Computed values

ordered W$_{0.75}$Mo$_{0.25}$O$_{3}$ [P4], (100) plane strained biaxially by -3.6%, remaining dimensions unchanged by DFT (PBEsol) -> avg. NN distance r$_{NN}$ 1.826 Å, minimum distance from W to its nearest neighbors 1.760 Å, maximum distance from W to its first-shell neighbors 1.905 Å